Simulation summary

scalar-relativistic CCSD(T) run on single gas-phase pair of neutral Ca atoms, lowest electronic state found, relative to the separate atoms (remark: not checked against measurements) finished: pair potential V(r) at r = 1.2 Å = 48.02 eV, pair potential V(r) at r = 1.3 Å = 34.76 eV, pair potential V(r) at r = 1.4 Å = 25.44 eV, pair potential V(r) at r = 1.5 Å = 18.77 eV, pair potential V(r) at r = 1.8 Å = 8.406 eV, pair potential V(r) at r = 2 Å = 5.528 eV
scalar-relativistic r2SCAN run on isolated system of one neutral gallium atom and one neutral technetium atom, lowest electronic state found, relative to the separate atoms (remark: not checked against measurements) finished: pair potential V(r) at r = 0.7 Å = 603.7 eV, pair potential V(r) at r = 0.8 Å = 358.7 eV, pair potential V(r) at r = 0.9 Å = 222.9 eV
scalar-relativistic MP2 run on isolated system of one neutral nitrogen atom and one neutral tantalum atom, lowest electronic state found, relative to the separate atoms (remark: not checked against measurements; less sure, as one determinant describes the pair poorly) finished: pair potential V(r) at r = 0.7 Å = 233.6 eV
scalar-relativistic MP2 run on isolated system of one neutral palladium atom and one neutral cadmium atom, lowest electronic state found, relative to the separate atoms (remark: not checked against measurements) finished: pair potential V(r) at r = 1.5 Å = 27.87 eV, pair potential V(r) at r = 1.6 Å = 17.31 eV, pair potential V(r) at r = 1.8 Å = 5.924 eV, pair potential V(r) at r = 2 Å = 1.256 eV, pair potential V(r) at r = 2.2 Å = -0.488 eV, pair potential V(r) at r = 2.4 Å = -0.986 eV
scalar-relativistic CCSD(T) run on isolated system of one neutral zirconium atom and one neutral osmium atom, lowest electronic state found, relative to the separate atoms (remark: not checked against measurements; lacks spin-orbit coupling, which matters here; less sure, as one determinant describes the pair poorly) finished: pair potential V(r) at r = 1.3 Å = 45.11 eV, pair potential V(r) at r = 1.4 Å = 24.15 eV, pair potential V(r) at r = 1.5 Å = 11.21 eV
scalar-relativistic PBE0 run on isolated system of one neutral hydrogen atom and one neutral sodium atom, lowest electronic state found, relative to the separate atoms (remark: not checked against measurements) finished: pair potential V(r) at r = 0.25 Å = 182.1 eV, pair potential V(r) at r = 0.3 Å = 120.2 eV, pair potential V(r) at r = 0.35 Å = 82.53 eV, pair potential V(r) at r = 0.4 Å = 58.81 eV, pair potential V(r) at r = 0.45 Å = 43.42 eV, pair potential V(r) at r = 0.5 Å = 33.13 eV
scalar-relativistic ωB97M-V run on isolated system of one neutral cadmium atom and one neutral hafnium atom, lowest electronic state found, relative to the separate atoms (remark: not checked against measurements; lacks spin-orbit coupling, which matters here) finished: pair potential V(r) at r = 1.1 Å = 161.7 eV, pair potential V(r) at r = 1.2 Å = 105.7 eV, pair potential V(r) at r = 1.3 Å = 70.11 eV, pair potential V(r) at r = 1.4 Å = 47.01 eV, pair potential V(r) at r = 1.5 Å = 31.93 eV, pair potential V(r) at r = 1.6 Å = 21.96 eV
scalar-relativistic ωB97M-V run on an isolated pair of neutral Kr and Sb atoms, lowest electronic state found, relative to the separate atoms (remark: not checked against measurements) finished: pair potential V(r) at r = 3.5 Å = 0.078 eV, pair potential V(r) at r = 3.75 Å = 0.021 eV